Computed values

Formula  Symmetry  Case  Method  Remark  Result  measured
orthorhombic Al₅P₂As₃  Imm2, #44  -  GGA-PBEsol  -  hole mass (harmonic mean over directions) 0.395 m_e  -
Na3AlF6  I4/mmm  -  r²SCAN  doubtful  hole mass (harmonic mean over directions) 5.281 m_e  -
monoclinic Ba₂SbTaO₆  C2/m, #12  -  vdW-DF3-opt1  doubtful  hole mass (harmonic mean over directions) 0.342 m_e  -
C6H6  Pbca  +2.25% biaxial strain in the (010) plane  r2SCAN+rVV10  -  hole mass (harmonic mean over directions) 2.286 m_e  -
MgNa2SnS4  I-4  on the lattice of MgNa2SnSe4  LDA  -  hole mass (harmonic mean over directions) 0.732 m_e  -
trigonal SrMnSeO₆  P312, #149  -  r²SCAN  -  hole mass (harmonic mean over directions) 2.556 m_e; shear modulus (Hill average) 59.02 GPa; Young's modulus (Hill average) 152.1 GPa; elastic constant C11 264.3 GPa; elastic constant C12 108.8 GPa; elastic constant C13 61.34 GPa  -
triclinic C₁₀H₆Cl₂N₂S₂  P1̄, #2  P = 2 GPa  optB88-vdW  -  hole mass (harmonic mean over directions) 4.925 m_e  -
Mg3WN4  C2/m  +1% biaxial strain in the (001) plane, other dimensions held  mTASK  -  hole mass (harmonic mean over directions) 0.861 m_e  -
orthorhombic InB₃N₄  Amm2, #38  +0.75% isotropic strain within the (010) plane  r²SCAN  -  hole mass (harmonic mean over directions) 0.618 m_e; energy relative to the unstrained cell 1.655 meV/atom; mean in-plane stress, positive in tension 3.841 GPa  -
monoclinic C₈H₇SbO₂  P2₁, #4  -  LDA  doubtful  hole mass (harmonic mean over directions) 3.842 m_e  -
monoclinic CaWS₄  P2/c, #13  -  r²SCAN  -  hole mass (harmonic mean over directions) 0.657 m_e  -
rhombohedral PbSnMg₂Se₄  R3m, #160  -  r²SCAN  -  hole mass (harmonic mean over directions) 0.246 m_e  -
Rb2AgBr7  I4/mmm  -  GGA-PBEsol  doubtful  hole mass (harmonic mean over directions) 0.241 m_e  -
rhombohedral MgBe₄SSe₄  R3m, #160  -  GGA-PBEsol  -  hole mass (harmonic mean over directions) 0.580 m_e  -
monoclinic WO₃  P2₁/c, #14  -  r2SCAN+rVV10  -  hole mass (harmonic mean over directions) 2.188 m_e  -
monoclinic Sc₃BiSeO₅  P2₁/m, #11  -  r²SCAN  -  hole mass (harmonic mean over directions) 0.566 m_e  -
C14H12F12I2N2  P-1  at 4 GPa  SCAN+rVV10  doubtful  hole mass (harmonic mean over directions) 3.394 m_e  -
Ag2CdSiS3Te  Cm  +2.4% biaxial strain in the (001) plane  vdW-DF-cx  -  hole mass (harmonic mean over directions) 0.812 m_e  -
coesite (SiO₂)  -  -2.4% [001] uniaxial strain, lateral dimensions fixed  GGA-PBEsol  -  hole mass (harmonic mean over directions) 3.364 m_e; energy relative to the unstrained cell 3.468 meV/atom; uniaxial stress, positive in tension -3.494 GPa  -
HfTi3O8  Cm  -1% biaxial strain in the (001) plane  GGA-PBEsol  -  hole mass (harmonic mean over directions) 2.947 m_e; energy relative to the unstrained cell 2.181 meV/atom; mean in-plane stress, positive in tension -2.663 GPa  -
monoclinic K₃AsP₂  C2/c, #15  uniaxially strained by -0.8% along [100]  r²SCAN  doubtful  hole mass (harmonic mean over directions) 2.200 m_e  -
monoclinic Pb₂Cd₄Se₃Te₃  Cm, #8  P = 4.5 GPa  GGA-PBEsol  -  hole mass (harmonic mean over directions) 0.592 m_e  -
rhombohedral ZnSe  R3m, #160  -  MS2  -  hole mass (harmonic mean over directions) 0.316 m_e  ZnSe (zincblende, F-43m): hole mass 0.6 m_e (300 K)
trigonal W₃S₂Se₄  P3m1, #156  uniaxially strained by +1.5% along [112̄0]  rev-vdW-DF2  -  hole mass (harmonic mean over directions) 0.901 m_e; energy relative to the unstrained cell 2.545 meV/atom; uniaxial stress, positive in tension 2.717 GPa  -